Within HSE06@PBE, SnZnS2 (R3m) (under biaxial strain of -2.4% in the (0001) plane) is found to have a calculated bandgap energy of 1.7 eV.

Within optB88-vdW, PbSiGe2 (P3m1) is found to have an electronic DOS in a window of about ±0.2 eV centered on the Fermi energy of 0.139 states/eV per atom.

Within LDA, InCoAu2Sn2 (Immm) is found to have an electronic DOS in a window of about ±0.2 eV centered on the Fermi energy of 0.682 states/eV per atom, a spin polarization near the Fermi level of -29.98 % and a largest atomic spin magnetic moment of 0.619 μ_B.

Within rev-vdW-DF2, beta-GaTe (remark: doubtful) is found to have an elastic stiffness constant C44 of 8.92 GPa and a Voigt-Reuss-Hill Poisson ratio ν_VRH of 0.230.

Within PET-OMat-S (machine-learned potential), Pb3Sn3S5Se (Cm) (under biaxial strain of -4.5% in the (001) plane) is found to have an average in-plane stress (tensile positive) of -3.141 GPa.

FeCoNi (P3m1) (+3% strain along the [0001] axis, no transverse cell relaxation) was studied in PBE, where its electronic DOS in a window of about ±0.2 eV centered on the Fermi energy equals 1.159 states/eV per atom, its Fermi velocity averaged over the Fermi surface equals 2.603 10⁵ m/s, its spin polarization near the Fermi level equals -71.12 % and its largest atomic spin magnetic moment equals 2.536 μ_B.

Sr2HfTiO6 (Amm2) (uniaxial [010] strain of -1%) was studied in SevenNet-0 (machine-learned potential), where its strain energy equals 0.886 meV atom⁻¹ and its uniaxial stress (tension positive) equals -2.120 GPa.

CuAu-I-type Ga2AsSb (under biaxial strain of +2.4% in the (001) plane) was studied in PBEsol, where its strain energy equals 7.878 meV atom⁻¹ and its average in-plane stress (tensile positive) equals 2.056 GPa.

Within PBEsol, VRuS4 (P2_1/c) (pressurized to 5 GPa) is found to have a magnetic moment per atom of 0.5 μ_B/atom.

Within HSEsol, an isolated sheet of BiScSeTe2 (uniaxial Δa/a0 = +2.4%, with a the shortest lattice vector) is found to have a CBM depth below vacuum of 4.6 eV.

An isolated sheet of MgSn2O3 (uniaxial Δa/a0 = +2%, with a the shortest lattice vector) was studied in HSE06@PBE, where its IP equals 5.5 eV.

Ga2ScIn3N6 (C2) was studied in r2SCAN, where its hole eff. mass (directional harmonic avg.) equals 0.617 mₑ.

AlBN2 (Cm) was studied in PET-OMat-S (machine-learned potential), where its atomic volume equals 9 Å³/atom.

Within HSE06@PBE, NaLiTaNbO6 (R3) is found to have a calculated lowest direct bandgap of 5.128 eV.

InAl3O6 (R-3) (at the lattice parameters of GaAl3O6) was studied in r2SCAN, where its frequency of the lowest Γ-point optical mode (negative values denote imaginary frequencies) equals 125.0 cm⁻¹, its mean high-frequency relative permittivity equals 3.171, its orientationally averaged refractive index in the long-wavelength limit equals 1.781 and its Δn (ne − no) equals -0.075.

Within PBEsol, ScInN2 (P-3m1) is found to have an E_form of -1.0 eV per atom.

Sn2GeSiO8 (Cmmm) (under biaxial strain of +1.5% in the (001) plane) was studied in PBE, where its longest Sn–X distance (X = first-shell neighbor) equals 2.148 Å and its εzz (z normal to the (001) plane) equals -0.929 %.

Within PBE, ScTaInC (P-3m1) (P3m1 site ordering, fraction of unlike pairs = 0%) is found to have a calculated density of 8.573 g/cc and a mean NN distance of 2.444 Å.

Ni2B (I4/mcm) (-1% biaxial strain in the (100) plane) was studied in PBE, where its electronic DOS in a window of about ±0.2 eV centered on the Fermi energy equals 0.631 states/eV per atom and its strain energy equals 2.091 meV atom⁻¹.

Within GFN1-xTB (tight binding), Ge5Si2C3 (R3m) (under +3.6% shear between [0001] and [11-20]) is found to have an electronic DOS in a window of about ±0.2 eV centered on the Fermi energy of 0.103 states/eV per atom, a strain energy of -2.338 meV atom⁻¹ and a τ of 0.423 GPa.

BaZnAsF (P4/nmm) was studied in PBEsol+D3(BJ), where its atomic volume equals 20 Å³/atom.

Within r2SCAN, ZrGe2SiO8 (Imm2) (pressurized to 4 GPa) is found to have an atomic volume of 10 Å³/atom.

Ga2AlP2As (P3m1) was studied in r2SCAN, where its atomic volume equals 21 Å³/atom.

Within PBE, ZrSSe (P3m1) is found to have a calculated lowest direct bandgap of 1.202 eV.

Rb6BiAs (P4/mmm) (pressurized to 1.5 GPa) was studied in PBE (remark: doubtful: the gap is so narrow that the bands may be inverted), where its hole eff. mass (directional harmonic avg.) equals 0.920 mₑ.

In experiments on W2C (hexagonal), the density is 17.34 g/cm³ (theoretical). Within r2SCAN, W2C (Pnnm) is found to have a calculated density of 16.84 g/cc, a mean NN distance of 2.115 Å, a lattice constant a of 4.686 Å, a b-axis length of 5.283 Å, a c of 3.026 Å and a closest interatomic contact involving tungsten of 2.115 Å.

Within TPSS, ScTaO4 (Pc) (remark: doubtful) is found to have a hole eff. mass (directional harmonic avg.) of 3.574 mₑ.

NiAg3 (Pmm2) was studied in PBEsol, where its E_form equals 0.2 eV per atom.

Within HSE06, InGaPAs (P3m1) is found to have a calculated lowest direct bandgap of 0.886 eV.

HfZrV2Si4 (Pmm2) was studied in SevenNet-l3i5 (machine-learned potential) (remark: doubtful: it relaxed to a cell whose proportions differ from the given one's by over 8%), where its atomic volume equals 16 Å³/atom.

WSTe (P-6m2) (at the lattice parameters of ReSTe) was studied in PBE+D3(BJ), where its mean NN distance equals 2.569 Å and its mean W-site bond distance (CN = 6) equals 2.569 Å.

YLuTa2O8 (C2) (uniaxial [010] strain of +3%) was studied in PBEsol, where its calculated lowest direct bandgap equals 4.102 eV.